DFT results

* cubic magnesium orthogermanate (Mg₂GeO₄) in Fd3̄m, #227: r2SCAN meta-GGA mean polar LO phonon energy 87 meV